Formula; Case; Theory; Remark; Greatest force pulling the AlF2 back [eV/Å]; Rise of the AlF2 at the greatest force [Å]; Angle of its flight from the normal (as the AlF2 comes clear) [degrees]; Kinetic energy of its lateral motion (as the AlF2 comes clear) [eV]; Kinetic energy of its rotation and vibration (as the AlF2 comes clear) [eV]; Kinetic energy of the slab (as the AlF2 comes clear) [eV]
non-crystalline Al2O3 with F, in reconstructed form; recoil ejection of AlF2 from the surface, one trajectory at a recoil energy of 22.45 eV, collective outward-normal kick to AlF2 including bridging ligands, 4 Al-O and 2 F-Al surface bonds, Al 2.99 Å below the highest atom, 1.11 nm² cell, 0 K; r2SCAN molecular dynamics; a learned potential made the glass; 6.72; 0.890; 27; 0.89; 0.81; 2.47